| compound | method | remark | result |
|---|---|---|---|
| crystalline Rh on amorphous ZrO2 with 7 O/nm² between them | r²SCAN with HSE06 band edges | a learned potential made the glass; doubtful | hole injection barrier 2.042 eV |
| amorphous Si0.9Nd0.1O1.95 on GaN | r²SCAN with hybrid band edges | a learned potential made the glass; 4f levels left out | valence band offset (barrier for holes) 1.979 eV |